DFT results

According to harmonic transition-state theory on RPBE//rev-vdW-DF2, the reaction HCOOH* → HCOO* + H* on Mo(110) precovered with 2.7 CH2CHCH2 per nm² (1.12 nm² cell) (remark: any barrier to entering the layer is left out; further bonds break past the saddle) has a log10 of the unblocked reaction probability per gas-surface encounter at 300 °C (no blocking by the layer) of -4.2.
According to DD-PBE0 on HSE06 geometries, Sn on Hf's site next to Ta on Hf's site in monoclinic HfO2 in P21/c (charge 0, spin 1/2, about C1 symmetry, nucleus: Hf with 7 O at 2.05 to 2.24 Å, 3.96 Å from the atom with the most spin) (remark: hardly checked against measurements for such a metal; this charge is never the stable one; the isotropic part lacks core polarization) has an A_iso(¹⁷⁷Hf) of 7.24 MHz and a ¹⁷⁷Hf anisotropic hyperfine parameter b (A∥ = a + 2b) of 0.73 MHz.